Relaxed structures from a DFT study of Ni at the Σ13 (431)[-111] symmetric tilt grain boundary in fcc Cu

They can include metastable forms and reference structures, such as a clean host or a free molecule. Learned potentials proposed many of the starting structures, and made any amorphous part.

A bicrystal and its third vector (Cu203Ni), relaxed in r2SCAN:
204
Lattice="8.2576 5.2632 -0.0017 -2.0644 10.5264 -0.0012 -0.0029 -0.0034 24.4027" pbc="T T T"
Cu -0.01 1.457 0.002
Cu 4.101 2.837 0
Cu 1.797 4.199 -0.001
Cu 4.049 5.266 0
Cu 2.055 6.72 0.001
Cu -0.029 8.1 0.001
Cu 6.165 8.101 0
Cu 3.861 9.462 -0.001
Cu -0.08 10.529 0
Cu 6.113 10.53 0
Cu 4.119 11.984 -0.001
Cu 5.925 14.725 -0.001
Cu 0.016 5.766 1.169
Cu 6.209 5.765 1.168
Cu 2.08 11.028 1.167
Cu 2.09 2.031 1.321
Cu 4.154 7.294 1.32
Cu 6.219 12.557 1.321
Cu -0.045 3.349 1.596
Cu 2.019 8.612 1.595
Cu 4.084 13.875 1.593
Cu 4.131 4.704 2.216
Cu 0.002 9.968 2.219
Cu 6.196 9.968 2.216
Cu 0.051 0.903 2.397
Cu 2.115 6.166 2.397
Cu 4.18 11.429 2.393
Cu 0.011 7.602 2.756
Cu 6.205 7.602 2.753
Cu 2.076 12.865 2.754
Cu 2.03 3.759 3.073
Cu 4.095 9.022 3.071
Cu 6.159 14.285 3.074
Cu 0.017 5.154 3.518
Cu 6.21 5.151 3.517
Cu 2.081 10.415 3.518
Cu 2.083 1.34 3.81
Cu 4.147 6.603 3.807
Cu 6.211 11.867 3.808
Cu -0.001 2.735 4.141
Cu 2.063 7.998 4.141
Cu 4.128 13.26 4.14
Cu 4.116 4.139 4.569
Cu -0.014 9.403 4.572
Cu 6.179 9.402 4.568
Cu 0.01 0.31 4.869
Cu 2.075 5.573 4.868
Cu 4.139 10.835 4.865
Cu 0.009 6.993 5.219
Cu 6.202 6.99 5.214
Cu 2.072 12.251 5.217
Cu 2.053 3.14 5.573
Cu 4.117 8.403 5.572
Cu 6.182 13.667 5.575
Cu -0.004 4.548 5.939
Cu 6.191 4.547 5.941
Cu 2.06 9.811 5.939
Cu 4.13 5.985 6.265
Cu -0.002 11.246 6.273
Cu 6.193 11.248 6.264
Cu 0.006 2.131 6.629
Cu 2.07 7.393 6.632
Cu 4.132 12.652 6.632
Cu 4.116 3.54 6.99
Cu -0.014 8.816 6.997
Cu 6.179 8.805 6.987
Cu 2.051 4.957 7.337
Cu 4.112 10.222 7.337
Cu 6.19 15.488 7.341
Cu 0.01 6.394 7.636
Cu 6.206 6.393 7.635
Cu 2.063 11.649 7.64
Cu 2.063 2.523 8.061
Cu 4.123 7.8 8.061
Cu 6.188 13.061 8.06
Cu -0.019 3.928 8.396
Cu 2.035 9.197 8.398
Cu 4.111 14.455 8.395
Cu 4.115 5.38 8.686
Ni -0.015 10.64 8.685
Cu 6.175 10.643 8.684
Cu 0.042 1.502 9.12
Cu 2.097 6.772 9.128
Cu 4.157 12.033 9.13
Cu 4.115 2.928 9.447
Cu -0.014 8.203 9.44
Cu 6.18 8.192 9.443
Cu 2.014 4.364 9.805
Cu 4.073 9.628 9.809
Cu 6.157 14.898 9.798
Cu 0 5.832 9.991
Cu 6.199 5.828 9.993
Cu 2.048 11.086 9.986
Cu 2.099 1.909 10.579
Cu 4.172 7.179 10.6
Cu 6.239 12.447 10.594
Cu -0.03 3.233 10.874
Cu 2.035 8.495 10.879
Cu 4.106 13.772 10.869
Cu 4.113 4.763 11.033
Cu -0.014 10.031 11.027
Cu 6.177 10.027 11.031
Cu 4.388 11.588 12.15
Cu 0.263 1.062 12.179
Cu 2.068 3.793 12.194
Cu 0.076 5.253 12.205
Cu 6.267 5.258 12.21
Cu 2.325 6.32 12.175
Cu 0.022 7.683 12.191
Cu 6.216 7.685 12.188
Cu 4.133 9.064 12.2
Cu 2.142 10.517 12.206
Cu 2.086 12.945 12.179
Cu 6.198 14.33 12.194
Cu 4.101 4.748 13.367
Cu -0.025 10.011 13.366
Cu 6.166 10.014 13.366
Cu -0.035 3.22 13.518
Cu 2.029 8.483 13.518
Cu 4.091 13.744 13.511
Cu 2.099 1.902 13.788
Cu 4.162 7.165 13.786
Cu 6.223 12.429 13.78
Cu -0.018 5.812 14.419
Cu 6.174 5.812 14.423
Cu 2.047 11.074 14.417
Cu 1.999 4.352 14.589
Cu 4.065 9.612 14.594
Cu 6.129 14.878 14.588
Cu 4.105 2.914 14.952
Cu -0.026 8.177 14.953
Cu 6.169 8.179 14.952
Cu 0.021 1.495 15.272
Cu 2.085 6.758 15.273
Cu 4.15 12.021 15.269
Cu 4.097 5.365 15.715
Cu -0.031 10.628 15.713
Cu 6.162 10.63 15.714
Cu -0.032 3.913 16.006
Cu 2.032 9.175 16.007
Cu 4.097 14.439 16.002
Cu 2.052 2.521 16.336
Cu 4.117 7.783 16.337
Cu 6.181 13.048 16.334
Cu 0.001 6.379 16.769
Cu 6.194 6.379 16.769
Cu 2.065 11.642 16.766
Cu 2.039 4.946 17.065
Cu 4.104 10.208 17.065
Cu 6.168 15.472 17.063
Cu 4.106 3.529 17.414
Cu -0.023 8.792 17.416
Cu 6.17 8.793 17.414
Cu -0.001 2.116 17.773
Cu 2.064 7.378 17.774
Cu 4.129 12.642 17.769
Cu 4.121 5.972 18.137
Cu -0.008 11.236 18.135
Cu 6.186 11.236 18.135
Cu -0.013 4.533 18.467
Cu 6.18 4.533 18.464
Cu 2.052 9.797 18.466
Cu 2.046 3.127 18.829
Cu 4.11 8.39 18.829
Cu 6.175 13.653 18.828
Cu 0.003 6.977 19.188
Cu 6.196 6.977 19.187
Cu 2.067 12.24 19.185
Cu 0.004 0.297 19.536
Cu 2.068 5.56 19.538
Cu 4.133 10.824 19.534
Cu 4.108 4.127 19.835
Cu -0.02 9.391 19.836
Cu 6.172 9.391 19.834
Cu -0.007 2.721 20.265
Cu 2.058 7.984 20.265
Cu 4.122 13.248 20.261
Cu 2.076 1.328 20.596
Cu 4.14 6.592 20.596
Cu 6.205 11.855 20.595
Cu 0.01 5.14 20.888
Cu 6.203 5.14 20.886
Cu 2.075 10.403 20.888
Cu 2.024 3.748 21.328
Cu 4.088 9.012 21.328
Cu 6.153 14.274 21.327
Cu 0.006 7.591 21.648
Cu 6.199 7.591 21.647
Cu 2.071 12.854 21.646
Cu 0.045 0.891 22.011
Cu 2.109 6.155 22.011
Cu 4.174 11.418 22.008
Cu 4.124 4.693 22.188
Cu -0.004 9.956 22.19
Cu 6.189 9.956 22.188
Cu -0.051 3.341 22.811
Cu 2.014 8.604 22.81
Cu 4.079 13.868 22.807
Cu 2.084 2.023 23.083
Cu 4.149 7.287 23.082
Cu 6.213 12.55 23.081
Cu 0.009 5.758 23.236
Cu 6.203 5.758 23.235
Cu 2.074 11.021 23.234
